| formula | system | method | remark | result |
|---|---|---|---|---|
| gaseous YCl2I⁺ | doublet, cation of: dichloroiodoyttrium | ωB97X-D3(BJ) | - | highest chlorine atomic spin population (Hirshfeld) 0.21; Hirshfeld spin density on I 0.78 |
| clean Si(001)-2×1 | gain peak (mostly the symmetric C-H stretch of CH3 bonded to Si) in the infrared difference spectrum (after less before, reacting groups only, field normal to the surface, 20 cm-1 line width) of the step SiH3CH3(g) → SiH2CH3* + H* (at the two atoms of one dimer (bare Si and bare Si)), 2.4 nm² cell | r2SCAN+rVV10 | the product may have lower forms | harm. freq. 3019 cm-1 |
| an isolated pair of neutral Cu and Ag atoms | lowest electronic state found, relative to the separate atoms | scalar-relativistic Hartree-Fock | not checked against measurements | interaction energy ΔE_int at 0.7 Å 609.7 eV; interaction energy ΔE_int at 0.8 Å 367.0 eV; interaction energy ΔE_int at 0.9 Å 230.5 eV; interaction energy ΔE_int at 1 Å 147.2 eV; interaction energy ΔE_int at 1.1 Å 95.13 eV; interaction energy ΔE_int at 1.2 Å 61.92 eV |
| amorphous phase of In-Ga-Zn-O with 1:1:2 cation stoichiometry | In atom (bonded to 6 O; 3.06 Å from the defect) at an O vacancy holding two H (charge 0; as two H on metals; the missing O was bonded to 2 In and 2 Zn; nearest metals Zn at 1.8 Å, In at 2.2 Å, In at 2.4 Å, Zn at 3.0 Å and Ga at 3.4 Å) | DFT (r2SCAN) | such values missed their lab check, which had only other elements; a learned potential made the glass | QCC C_Q for In-115 333 MHz; asymmetry ηQ of the quadrupole coupling tensor 0.34 |
| decomposition of adsorbed Al(C2H5)F2 to adsorbed AlF2 and adsorbed C2H5 on Al/Co-terminated CoAl(110) | - | harmonic transition-state theory on rev-vdW-DF2 | this method missed its lab check on barriers; an earlier saddle may be higher; no saddle was found on the path | log10 of the forward rate constant in s⁻¹ at 200 °C 11.5; log10 of the forward rate constant in s⁻¹ at 300 °C 11.8; log10 of the forward rate constant in s⁻¹ at 400 °C 12.0; common logarithm of the rate constant of the back reaction in s⁻¹ per site, at 300 °C and unit coverages 9.1; log10 of the reactive sticking coefficient at 300 °C 0.0 |
| V_O in a-In-Ga-O (In:Ga = 1:2) | 180-atom sample no. 8 | DD-PBE0 | a learned potential made the glass; not checked against measurements; corrected for the glass's own relaxation | energy separation EC − ET for the +2/0 transition between the lowest-energy sites of the two charge states 0.28 eV |
| gas-phase reaction Sn(OtBu)4 + H2S → Sn(OtBu)3(SH) + tBuOH | - | PBE0-D3(BJ) | not checked against measurements; the barrier from the reactants' complex may be much higher | enthalpy of activation at 298 K (one step, relative to separated reactants) 15.5 kJ/mol; ΔS_act at 298 K, 1 bar (one step, reactants at infinite separation) -159 J/(mol K) |
| amorphous Si3N4 surface with 4.3 F atoms and 4.3 NH groups per nm² | tetrakis(dimethylamido)hafnium adsorbed, 1.16 nm² cell, gas at 10 Pa | transition-state theory on rev-vdW-DF2//r2SCAN+rVV10 | not checked against measurements; one patch of a glass that a learned potential made; the slab has a lower form | log10 of the equilibrium fractional coverage by the intact molecule at 250 °C, ignoring reactions -7.9 |